DFT results

compound	space group	case	functional	remark	formation energy E_f [eV]
PdNiIn2	No. 225	neutral nickel-on-palladium antisite defect, 32-atom cell, from the pure elements	PBEsol	-	0.7
Pd3S4	No. 227	neutral palladium self-interstitial, 56-atom cell, S-rich	r2SCAN	doubtful	1.5
YScInN3	No. 10	neutral nitrogen self-interstitial, 24-atom cell, from the pure elements	LDA	doubtful: it includes the strain energy of another functional's geometry	1.0
potassium tetrafluoromanganate(III)	No. 14	neutral oxygen interstitial, 24-atom cell, from the pure elements	LDA	doubtful: it includes the strain energy of another functional's geometry	1.7
MgRh6Si4	No. 187	neutral rhodium vacancy (5-fold site), 33-atom cell, from the pure elements	PET-OMat-S (machine-learned potential)	-	2.1
Y6C3Se2	No. 12	neutral selenium vacancy, 33-atom cell, from the pure elements	PET-OMAD-S (machine-learned potential)	-	4.3
ordered W0.25Mo0.75SeTe	No. 25	neutral selenium vacancy (next to 3 Mo), 24-atom cell, from the pure elements	r2SCAN+rVV10	-	3.3
Ca2AgBiSe4	No. 10	neutral bismuth vacancy, 32-atom cell, from the pure elements	r2SCAN	-	3.1
Si8C7Ge	Pmm2	neutral C vacancy (site 5 of 5), 64-atom cell, from the pure elements	PET-OMAD-S (machine-learned potential)	doubtful	3.6
ordered Mg0.5Cd0.5S0.5Se0.5	No. 8	neutral selenium-on-sulfur antisite defect (next to 2 Cd and 2 Mg), 36-atom cell, from the pure elements	mBEEF	doubtful: it includes the strain energy of another functional's geometry	0.3
Ge2Si5	No. 8	neutral germanium vacancy (site 1 of 4), 42-atom cell, Si-rich	PET-MAD-S 1.6 (machine-learned potential)	-	3.1
YSc2GaN4	Pm	neutral Y-on-Ga antisite, 32-atom cell, from the pure elements	HSE06	-	-2.7
MgNiAu6	No. 123	neutral magnesium-on-gold antisite defect (site 1 of 2), 32-atom cell, from the pure elements	HSE06	doubtful: it includes the strain energy of another functional's geometry	-1.1
Sr5Bi3O	No. 69	neutral strontium-on-bismuth antisite defect (site 1 of 3), 36-atom cell, from the pure elements	PBEsol	-	3.5
Sc3In2AlN6	No. 6	neutral nitrogen vacancy (site 6 of 6), 48-atom cell, from the pure elements	r2SCAN+D3(BJ)	-	2.6
InGa5PAs5	No. 6	neutral fluorine interstitial, 24-atom cell, from the pure elements	PBEsol	-	-1.8
Zr3Pd4Sb4	P1	neutral Zr vacancy (8-fold site), 33-atom cell, from the pure elements	HSE06	doubtful: it includes the strain energy of another functional's geometry	2.9
KNaAl2Si2	P4mm	neutral Al vacancy, 48-atom cell, from the pure elements	AM05	doubtful: it includes the strain energy of another functional's geometry	1.7
TaRu2Pt	No. 123	neutral tantalum-on-platinum antisite defect, 32-atom cell, from the pure elements	r2SCAN+SOC	doubtful: it includes the strain energy of another functional's geometry	1.5
Nb2MnPd9	No. 123	neutral niobium-on-palladium antisite defect (site 4 of 4), 24-atom cell, from the pure elements	PBEsol	-	1.0
Cs2Hg3Se4	No. 12	neutral cesium self-interstitial, 36-atom cell, from the pure elements	HSE06	doubtful: it includes the strain energy of another functional's geometry	1.2
Cd5ZnTe6	No. 6	neutral hydrogen interstitial, 24-atom cell, from the pure elements	PET-OMat-S (machine-learned potential)	doubtful	1.3
Sr2Ir2InSi	P4mm	neutral Sr vacancy (9-fold site), 24-atom cell, from the pure elements	rev-vdW-DF2	doubtful: it includes the strain energy of another functional's geometry	1.7
ordered PtS0.25Se0.5Te1.25	No. 156	neutral selenium vacancy (site 2 of 2), 36-atom cell, from the pure elements	r2SCAN	doubtful: it includes the strain energy of another functional's geometry	1.7
NbVAl2	No. 123	neutral aluminum vacancy, 32-atom cell, from the pure elements	r2SCAN	-	2.9
ordered Hf0.5Ti0.5WO4	No. 35	neutral hydrogen interstitial, 24-atom cell, from the pure elements	LAK	doubtful: it includes the strain energy of another functional's geometry	1.3
ordered Sn0.5Ge0.5	No. 160	neutral tin vacancy (site 5 of 7), 42-atom cell, Ge-rich	HSE06	doubtful: it includes the strain energy of another functional's geometry	1.6
HfRhPdSn	No. 216	neutral palladium vacancy, 32-atom cell, from the pure elements	r2SCAN	-	0.7
TaVAl	No. 74	neutral tantalum-on-vanadium antisite defect, 36-atom cell, from the pure elements	PET-OMat-S (machine-learned potential)	-	0.4
Hf4Zr3C7	R-3m	neutral Zr-on-Hf antisite (site 1 of 2), 42-atom cell, from the pure elements	SevenNet-0 (machine-learned potential)	-	0.3
In6AlP6Sb	No. 160	neutral phosphorus vacancy (site 1 of 6), 42-atom cell, from the pure elements	r2SCAN+rVV10	doubtful: it includes the strain energy of another functional's geometry	2.8
2H-vanadium(IV) selenide	No. 194	neutral oxygen interstitial, 24-atom cell, V-rich	r2SCAN+D3(BJ)	-	2.7